First-principles data

Formula  System  Functional  Remark  Result
amorphous Al2O3 with 7.2 OH per nm²  reaction O-H* + TiCl4 → O-TiCl3* + HCl (first ligand exchange), 1.11 nm² cell  ωB97M-V//r2SCAN+rVV10  not checked against measurements; one patch of a glass that a learned potential made  E_ads before reaction (negative = bound) -1.71 eV
hydroxylated monoclinic HfO2(-111), with 2.3 terminal OH and 2.3 bridging OH per nm²  reaction O-H* + SnBr4 → O-SnBr3* + HBr (first ligand exchange), 1.31 nm² cell  RPBE//r2SCAN+rVV10  not checked against measurements  adsorption energy E_ads of the reactant (negative = exothermic) 0.08 eV; reaction energy with reactants and products at infinite separation 1.16 eV; E(separated products) − E(separated reactants) at the best site found 0.81 eV; ΔE (separated reactants → adsorbed products, before desorption) 1.15 eV; desorption energy of the gaseous byproduct 0.01 eV
α-cristobalite SiO2(101) at a single-silanol coverage of 4.9 groups/nm²  etch step (*O)3Si(SH) + H2O(g) → (*O)2Si(OH)(SH) + *OH (H2O breaking the Si-O back bond), periodic slab with a lateral area of 1.63 nm²  r2SCAN+rVV10  not checked against measurements  adsorption energy E_ads before reaction (negative = exothermic) -0.75 eV
clean rhodium (111) surface  reaction BH3 → BH2* + H* (dissociative adsorption), 0.99 nm² slab cell  rev-vdW-DF2//r2SCAN+rVV10  not checked against measurements; its electronic state is in doubt; r2SCAN+rVV10's magnetism here may be an artefact  E_ads before reaction (negative = bound) -2.63 eV
Si(111), with one OH on each top Si atom  etch step (*Si)3Si(OH) + H2O(g) → (*Si)2Si(OH)2 + *SiH (H2O breaking the Si-Si back bond), 1.15 nm² cell  HSE06-D3(BJ)//r2SCAN+rVV10  not checked against measurements  adsorption energy E_ads before reaction (negative = exothermic) -0.80 eV; product energy relative to the separated reactants -0.32 eV
2×1-reconstructed Ge(100) with OH and H sharing each dimer and no alternation of the OH side along the row  reaction O-H* + TiCl4 → O-TiCl3* + HCl (first ligand exchange), 1.28 nm² slab cell  HSE06-D3(BJ)//r2SCAN+rVV10 with a CCSD(T) cluster correction  not checked against measurements  E_ads before reaction (negative = bound) -1.31 eV; energy of the separated products relative to the separated reactants -0.77 eV; reaction energy ΔE, separated reactants → adsorbed products (before desorption) -1.04 eV; desorption energy E_des (gaseous product) 0.27 eV
clean (110) surface of GaAs  reaction H2O(g) → OH* + H* (dissociative adsorption; OH goes to the Ga atom and H to the As atom) at two bonded surface atoms (bare Ga and bare As), 1.35 nm² slab cell  RPBE//r2SCAN+rVV10  not checked against measurements  E_ads before reaction (negative = bound) -0.41 eV; reaction energy from separated reactants to product 0.47 eV; ΔE_rxn from the separated reactants to the product, at the most favourable site found 0.00 eV
α-AlF3(11-20)  ligand transfer F* + HI → I* + HF, which hands I to a top Al atom (originally bonded to 5 F), 1.39 nm² cell  RPBE//r2SCAN+rVV10  not checked against measurements  E_ads before reaction (negative = bound) -0.04 eV; ΔE (separated reactants → separated products) 0.57 eV; reaction energy before product desorption, relative to the separated reactants 0.04 eV; desorption energy of the product molecule 0.53 eV
4H-SiC(0001) with a single hydrogen atom chemisorbed on each first-layer Si atom  etch step (*C)3Si• + COF2(g) → (*C)3SiF + COF(g) (the dangling bond taking F from COF2), periodic slab with a lateral area of 0.98 nm²  rev-vdW-DF2//r2SCAN+rVV10  not checked against measurements; on the hexagonally stacked one of this polytype's two terraces  adsorption energy E_ads before reaction (negative = exothermic) -0.14 eV; ΔE_rxn with reactants and products at infinite separation -1.22 eV; energy of the adsorbed products relative to the separated reactants -1.37 eV; desorption energy E_des of the volatile product 0.15 eV
otherwise H-covered InN(0001)  reaction AlCH3(g) + NH2* → NH(AlH(CH3))* (insertion in a surface bond) at a surface In atom, H on three top atoms in four, a neighbouring In bears H, 1.30 nm² cell  RPBE//r2SCAN+rVV10  not checked against measurements; its electronic state is in doubt; the path was followed in a higher electronic state; the surface has already gained unpaired spins; the surface rearranged as it relaxed  E_ads before reaction (negative = bound) -2.99 eV
(001) surface of SnF4  ligand transfer F* + SiCl3(CH3) → Cl* + SiFCl2(CH3), which hands Cl to a top Sn atom (originally bonded to 6 F), lateral cell area of 1.65 nm²  ωB97M-V//r2SCAN+rVV10  not checked against measurements  E_ads before reaction (negative = bound) -0.41 eV; ΔE (separated reactants → separated products) -0.87 eV; reaction energy before product desorption, relative to the separated reactants -1.31 eV; desorption energy of the product molecule 0.45 eV
Si0.5Ge0.5(100)(2×1) with one Cl per dimer atom  etch step (*Ge)(*Si)GeCl2 + Cl(g) → (*Si)GeCl3 + *Ge• (Cl• breaking the Ge-Ge back bond; once the site has reacted with 1 Cl2), at a site where one Ge atom starts bonded to Cl at 2.18, Cl at 2.27, Si at 2.44, Ge at 2.53 Å, 1.22 nm² cell  r2SCAN+rVV10  not checked against measurements; includes the strain of a crowded layer; one random arrangement of the alloy; without the halogen atom's spin-orbit coupling  E_ads before reaction (negative = bound) -0.43 eV; reaction energy relative to the separated reactants -2.09 eV
clean (110) surface of InP  reaction Mg(C5H5)2(g) → MgC5H5* + C5H5* (dissociative adsorption; MgC5H5 goes to the In atom and C5H5 to the P atom) at two top atoms that face each other across a trough (bare In and bare P), 1.47 nm² slab cell  RPBE//r2SCAN+rVV10  not checked against measurements  E_ads before reaction (negative = bound) 0.22 eV; reaction energy from separated reactants to product 1.66 eV
otherwise clean GaSb(110)  reaction AsH3(g) + Cl* → AsH2* + HCl(g) (exchange with a surface group; the molecule's H atom bonds to the surface group's Cl atom, and the rest of the molecule stays on the surface) at a surface Ga atom, a neighbouring Sb bears H, 1.58 nm² cell  RPBE//r2SCAN+rVV10  not checked against measurements  E_ads before reaction (negative = bound) -0.13 eV; energy of the separated products relative to the separated reactants 0.57 eV; reaction energy ΔE, separated reactants → adsorbed products (before desorption) 0.54 eV; desorption energy E_des (gaseous product) 0.03 eV
(2×1)-reconstructed diamond(100) surface, each dimer carbon bonded to a single H  etch step (*C)2(*CH)CH + HF(g) → (*C)2(*CH)CF + H2(g) (HF replacing H), periodic slab with a lateral area of 1.01 nm²  r2SCAN+rVV10  not checked against measurements  adsorption energy E_ads before reaction (negative = exothermic) -0.18 eV; ΔE_rxn with reactants and products at infinite separation 0.64 eV; energy of the adsorbed products relative to the separated reactants 0.59 eV; desorption energy E_des of the volatile product 0.05 eV
tetragonal SrTiO3(001) (clean, SrO-terminated)  etch step CH2F2(g) → CH2F (on 1 O and 1 Sr) + F (on 2 Sr), with the surface's Ti-O and Sr-O parted (CH2F2 breaking its C-F bond), lateral cell area of 1.21 nm²  rev-vdW-DF2//r2SCAN+rVV10  not checked against measurements  E_ads before reaction (negative = bound) -0.47 eV; reaction energy relative to the separated reactants -2.27 eV